Computed values

Q: What does LAK on r2SCAN geometries give for an In atom (bonded to 6 O; 2.78 Å from the defect) at interstitial H (charge -1; as a hydroxyl; nearest metals In at 2.5 Å, Ga at 2.6 Å, In at 2.8 Å, In at 2.8 Å and Zn at 2.9 Å) in amorphous InGaZnO$_4$ with a low mass density of 5.53 g cm⁻³ (remark: such values missed their lab check, which had only other elements; a learned potential made the glass; it may ionize in a larger cell; metals trap two of the electrons, and in HSE06 such forms are almost never as stable as charge +1)?
A: The quadrupole coupling constant C_Q of ¹¹⁵In is 270 MHz.